First-principles data

When the 42 In atoms in amorphous InGaZnO_x (In/Ga/Zn molar ratio 3/1/1) (pristine, quenched model 1) is calculated with DFT (r2SCAN) (remark: not checked against measurements; a learned potential made the glass), the initial-state σ(ΔE_B) of In 1s across atoms is 0.26 eV, the minimum initial-state In 1s binding energy shift relative to the mean is -0.55 eV and the maximum initial-state In 1s binding-energy shift relative to the mean over these atoms is 0.60 eV.
We ran rev-vdW-DF2 on CH2NH2* dissociation to CHNH2* + H* at the (0001) surface of ruthenium and found that its carbon-hydrogen distance in the activated complex (bond being broken) is 1.59 Å, its ν‡ (magnitude of the imaginary frequency, fixed slab) is 824 cm^-1, its Q_ads^TS (Bader, net) is -0.26 e and its ZPE correction to the forward barrier is -0.12 eV.
We ran PBEsol + Boltzmann transport with electron-phonon scattering on Ir2P (space group Fm-3m) (remark: the same calculation in r2SCAN missed its lab check; the lattice has imaginary phonons at 295 K in one or more functionals) and found that its ρ_ph(295 K) is 4.20 uOhm cm and its λ_mfp at 295 K, from ρλ/ρ_e-ph is 21.7 nm.
When nitrogen in an interstitial position (N_i) in α-gallium(III) oxide (space group R-3c) is calculated with r2SCAN with HSE06 band edges (remark: a lower state may be missing; the host's gap may be too narrow), the trap level E_t − E_v (0/+) is 2.36 eV, the trap depth E_c − E_t (0/+) is 2.28 eV, the trap level E_t − E_v (-/0) is 3.30 eV and the trap depth E_c − E_t (-/0) is 1.34 eV.
When a free-standing 1.27 nm thick (10-10) film of tantalum mononitride (space group P-6m2) (10-atomic-layer slab, asymmetrically terminated, topmost layer Ta) is calculated with DFT (r2SCAN) (remark: not checked against measurements), the excess energy with respect to bulk at 0 K is 0.322 eV atom⁻¹ and the excess energy normalized by the nominal surface area at 0 K is 3.04 J/m2.
We ran rev-vdW-DF2 on an ordered monolayer of the phosphonic acid C12H27O3P (R-PO(OH)2 → RPO3H* + H*, R = dodecyl, H* on a surface anion) on adsorbate-free α-Al2O3(0001) (Γ = 3.41 molecules nm⁻², 2/cell) (remark: this kind of calculation missed its lab check; protons moved, so the layer isn't quite the equation's product; includes a rearrangement of the surface) and found that its adlayer thickness from the outermost atom of the uncoated surface to that of the adsorbates, disregarding hydrogen is 12.7 Å.
We ran CCSD(T)//ωB97X-D3(BJ) on electron-impact cracking of Hf(OH)3 gas to Hf(OH)2⁺ + OH + 2e⁻ (remark: not checked against measurements) and found that its thermodynamic energy threshold E_thr at 0 K is 12.07 eV.
We ran optB88-vdW//r2SCAN+rVV10 on the reaction [C5H7O2]* + Hf(NMe2)4 → NMe2* + [C5H7O2]Hf(NMe2)3* (Hf(NMe2)4 = tetrakis(dimethylamido)hafnium) at a full inhibitor layer of acetylacetone (enol) (bound by Hacac → C5H7O2* + H*; 2.6 per nm²) on bare C54 TiSi2(001) surface (in-plane cell area 1.57 nm²) (remark: not checked against measurements; from a constrained structure, not a true saddle; the slab has a lower form) and found that its transition-state energy relative to the separated reactants is 1.24 eV and its E_a from the adsorbed state is 2.00 eV.
We ran DFT (r2SCAN) on an O atom (bonded to 3 In; 3.64 Å from the defect) at interstitial H (charge -1; as H on metal; nearest metals Zn at 1.6 Å, Zn at 1.7 Å, Ga at 3.1 Å, In at 3.3 Å and In at 3.3 Å) in amorphous InGaZnO_x (In/Ga/Zn molar ratio 3/1/2) (remark: not checked against measurements; a learned potential made the glass; usually not the lowest form at this charge; without the cell's charged background, about 0.2 eV higher per unit of positive charge; with the core hole its sign may differ) and found that its initial-state oxygen 1s core-electron binding energy minus its mean value in the film without defects is -0.60 eV and its initial-state ΔBE(O 1s) vs. the same atom without the defect is 0.06 eV.
When O interstitial in a stack of monoclinic HfO2(010) between two Pt(111) electrodes (in m-HfO2, 9.6 Å from the electrode surface plane at interface 2, areal density 9.4×10¹³ cm⁻²) is calculated with DFT (r2SCAN) (remark: one site in one model; a lone defect's would differ; only one void was searched; not checked against measurements), the E_form (E_F = electrode Fermi level, μ referenced to molecular O2) is 0.50 eV.
When the reaction C6H11* + H2O → C6H12O + H* at a full inhibitor layer of 3-hexyne (bound by hexyne + H* → C6H11*; 2.8 per nm²) on Cu2O(100) with 5.6 bridging OH/nm² (model of native copper oxide) (1.43 nm² supercell, gas pressure 10 Pa) is calculated with transition-state theory on HSE06-D3(BJ)//r2SCAN+rVV10 (remark: r2SCAN+rVV10 missed its lab check on layers' densities and losses; a higher saddle may lie on the way; with estimated vibrations), the log10 of the site-normalized net reaction rate in s⁻¹ at 150 °C, with competing channels neglected is -21.9, the log10 of the site-normalized net reaction rate in s⁻¹ at 250 °C, with competing channels neglected is -17.7, the log10 of the site-normalized net reaction rate in s⁻¹ at 350 °C, with competing channels neglected is -14.7 and the log10 of the site-normalized net reaction rate in s⁻¹ at 450 °C, with competing channels neglected is -12.6.
We ran r2SCAN+rVV10 on isolated Ga atom on substrate-free 1H-MoSe2 single layer with a through-thickness Se divacancy, one Se atom missing from each face at the same lateral site (at the first-order saddle point of the penetration path) and found that its vertical distance from the sheet midplane is 0.00 Å, its electrons lost by Ga according to Bader charge analysis is -0.12 e, its Hirshfeld spin population of Ga, N↑ − N↓ is 0.01 Bohr magnetons, its net magnetic moment (spin) is 1 Bohr magnetons, its shortest Ga–Mo interatomic distance is 2.31 Å and its deformation energy of the sheet is 3.64 eV.
When the reaction (MeCp)* + O* → cyclo[C(CH2)CHCHCHCH]* + OH* on Ir(111) is calculated with optB88-vdW//rev-vdW-DF2 (remark: the same calculation in rev-vdW-DF2 missed its lab check; the barrier may be too low, as DFT didn't follow the whole path), the activation energy relative to the separately adsorbed reactants is 1.11 eV.
We ran rev-vdW-DF2 on the reaction PFO* → PF* + O* on Rh(211) (remark: not checked against measurements) and found that its Δ_rE for separately adsorbed species is -0.46 eV.
We ran PBE0-D3(BJ)/SMD//B3LYP-D4 on HCl-mediated Ga–O bond scission in [Ga(OH)3–OSi(OH)3]⁻ (Ga silicate cluster model) in water (1 M pre-complexed etchant, +3 explicit H2O, new metal-ligand bond forms first) (remark: this method missed its lab check; the vibrations don't confirm a saddle; includes the metal's uptake of water; the metal may hold too few waters; forms with a further bridge, which can be much lower, were left out) and found that its G(TS1) − G(separated reactants) for Ga–Cl formation at 25 °C is -19.9 kJ/mol.
When one triplet O2 molecule in amorphous phase of Al2SiO5 (at one cell's bottleneck, in a ring of 2 Al, 3 Si and 5 O atoms, centred 1.64 Å from the nearest atom of the undisturbed glass, closest contact O to Al 2.01 Å) is calculated with r2SCAN on r2SCAN+rVV10 geometries (remark: not checked against measurements; a learned potential made the glass; the search can miss sites where the gas takes an electron or reacts), the E_TS − E_gas for permeation (TS: highest point of the easiest path through the glass, gas: free-gas reference state) is 2.83 eV and the diffusion barrier (highest point on the lowest-barrier path through the glass, relative to the lowest-energy site) is 2.06 eV.
When diamond (Fd-3m) with B on 1.56% of the C sites (2.8×10²¹ cm⁻³) (periodic array of neutral dopants, at the undoped r2SCAN lattice, no spin-orbit coupling) is calculated with LAK on r2SCAN geometries (remark: the same calculation in HSE06 missed its lab check), the calculated doping-induced band gap change between the host-like band edges is -0.132 eV.
When the third transition state in the aqueous cleavage of the Si-F bond of Si(OH)F2-F by acid hydrolysis with H3O⁺ (3 further explicit waters, etchant at 1 mol/L, associative path; at this point: Si-F breaks and H transfer) is calculated with ωB97M-V/SMD//B3LYP-D4, the Wiberg bond index of the Si–F bond to the leaving group is 0.19, the charge of the central Si in Knizia's intrinsic atomic orbital scheme is 2.04 e and the IAO-derived partial atomic charge on the F being displaced is -0.59 e.
We ran r2SCAN molecular dynamics on one impact of a neutral 15 eV Ar atom on rearranged form of amorphous SiO2 with F (incident along the normal, on a line that passes 0.56 Å from F 1.4 Å below the top and 0.92 Å from Si 2.3 Å below the top, slab at 0 K, depths below the host's highest atom, negative above it) (remark: one trajectory, not a mean; a learned potential made the glass) and found that its depth z of the projectile 1.3 fs into the simulation is -1.83 Å, its depth z of the projectile 8.9 fs into the simulation is -1.18 Å, its depth z of the projectile 16.7 fs into the simulation is -0.54 Å, its depth z of the projectile 23.8 fs into the simulation is -0.03 Å, its depth z of the projectile 27.8 fs into the simulation is 0.17 Å and its depth z of the projectile 47.5 fs into the simulation is 0.72 Å.
We ran r2SCAN+rVV10 on a tetragonal P4mm BaTiO3(001) ferroelectric capacitor with V(001) electrodes under short-circuit boundary conditions (16 cation planes thick, ending in TiO2 below and BaO above, bcc V strained to fit the film, abrupt single-domain model, polarized away from the top interface, planes counted from the interface that the polarization points away from) (remark: not checked against measurements; the electrode is strained by up to 5.9%) and found that its local cation–anion polar displacement normal to the interface at cation plane 7 is 0.14 Å, its local cation–anion polar displacement normal to the interface at cation plane 8 is 0.15 Å, its local cation–anion polar displacement normal to the interface at cation plane 9 is 0.13 Å, its local cation–anion polar displacement normal to the interface at cation plane 10 is 0.15 Å, its local cation–anion polar displacement normal to the interface at cation plane 11 is 0.12 Å and its local cation–anion polar displacement normal to the interface at cation plane 12 is 0.14 Å.
We ran r2SCAN+rVV10 on the reaction Si-OH + HCl → Si-Cl + H2O of one molecule with one Si-OH bond in SiO2 (amorphous, Si:OH = 6:1, model formula Si36O75H6) (single site chosen for a low-energy product: bond length 1.62 Å, Si under attack bound to 4 O, departing O bound to 1 H and 1 Si with a bond angle of 124°) (remark: barely checked against measurements; the glass is a bond-switching model; probably about 0.2 eV too low, to judge by coupled cluster on molecules) and found that its reaction barrier measured from the free molecule and the empty glass is 0.77 eV and its activation energy relative to the molecule's lowest-energy state next to the bond is 1.06 eV.
When phosphorus replacing oxygen (P_O) in IGZO (space group P2/m) (ordered-cation model, O site with local environment In×3, Zn×1, mean 2.12 Å, N↑ − N↓ equivalent to 1 μB at q = +6 and 0 μB at q = +5) is calculated with HISS (remark: it has rearranged away from the named sites; one charge is never the lowest (negative U); an unsure charge correction), the ΔQ (+6/+5) is 4.14 amu^½ Å and the largest atomic displacement between the +6 and +5 charge states is 0.32 Å.
We ran hybrid DFT (HSE06) on w-GaN:(Be,O) with Be substituting 8.33% of cations and O substituting 8.33% of anions (zero pressure, one Ga44Be4N44O4 SQS) (remark: not checked against measurements) and found that its piezoelectrically stiffened longitudinal sound velocity along the c axis is 8.21 km/s.
We ran rev-vdW-DF2//r2SCAN+rVV10 on the reaction OH(surface) + 1/2 F2(g) → F(surface) + 1/2 O2(g) + 1/2 H2(g) on hydroxylated rutile SnO2(110), with 4.7 terminal OH and 4.7 bridging OH per nm², after replacing 0.8 OH per nm² by F (1.29 nm² slab cell) (remark: not checked against measurements; sensitive to the slab's thickness) and found that its average reaction energy from zero to this coverage is -0.48 eV.
When CCCCC* dissociation into CCCC* and C* on the Co/Si-terminated CoSi(100) surface is calculated with RPBE//rev-vdW-DF2 (remark: the saddle has no imaginary mode on a rigid slab; the barrier may be too low, as DFT didn't follow the whole path), the forward barrier E_a,fwd, referenced to the adsorbed reactant is 1.59 eV.
We ran ωB97M-V//ωB97X-D3(BJ) on gaseous Ru(OH)4 (name: tetrahydroxoruthenium) and found that its cation relaxation energy (E_relaxed − E_neutral geometry) is -0.50 eV and its anion relaxation energy (E_relaxed − E_neutral geometry) is -1.98 eV.
When tetrakis(dimethylamido)hafnium adsorbed on a full inhibitor layer of acetic acid (bound by AcOH + OH* → C2H3O2* + H2O; 4.1 per nm²), less one molecule per cell, on a-TiO2 (4.1 OH/nm²) (in-plane cell area 1.46 nm²) is calculated with r2SCAN+rVV10 (remark: not checked against measurements; one patch of a glass that a learned potential made), the energy change on adsorption of the intact molecule (negative if bound) is -1.03 eV.
We ran DFT (r2SCAN) on the 30° Shockley partial in boron phosphide (space group F-43m) (Burgers vector 1/6⟨112⟩, line along ⟨110⟩, glide plane (111), core structure: shuffle set, without the glide set's core column, dipole array with cores 15 Å apart) (remark: not checked against measurements) and found that its d_min(B-P) at the B core is 1.90 Å and its d_max(B–P) at the B core is 2.04 Å.
We ran r2SCAN+rVV10 on Sr-doped tetragonal (P42/nmc) ZrO2 with Sr on 3.12% of cation sites and compensating vacancies on 1.56% of O sites (coherent with the (111) plane of the polar phase at +1% biaxial strain, in its own most stable orientation, one SQS supercell (Zr31SrO63)) (remark: not checked against measurements) and found that its calculated E_g (counting any defect levels) is 4.41 eV.
When antisite disorder in Al3Nb (space group I4/mmm) (D022 structure, long-range order parameter 0.89, where 1 is ordered and 0 random) is calculated with r2SCAN on PBEsol geometries, the N(E_F) is 0.24 states/(eV atom) and the excess energy per atom over the defect-free crystal is 0.099 eV atom⁻¹.
We ran transition-state theory on r2SCAN+rVV10 on the reaction Ge-O + H2O → Ge-OH + H-O of one molecule with one Ge-O bond in amorphous phase of GeO2 (one scissile bond of 1.75 Å selected for a low-lying transition state, with 4 O around the target Ge and 2 Ge around the leaving O, whose other bond is at 126° to it) (remark: not checked against measurements; a learned potential made the glass; may be several orders of magnitude too high; no tunnelling or back reaction) and found that its decadic logarithm of the rate coefficient in s⁻¹ for a molecule in the site neighbouring the bond at 25 °C is 3.5 and its log₁₀ of the pseudo-first-order rate constant per bond in s⁻¹, in equilibrium with gas at 1 bar and 25 °C is 3.5.
We ran ωB97M(2)//PBE0-D3(BJ) on the gas-phase reaction Os(CO)5 → Os(CO)4 + CO (remark: this method missed its lab check) and found that its bond dissociation energy at 298 K (as an enthalpy) is 178.8 kJ/mol.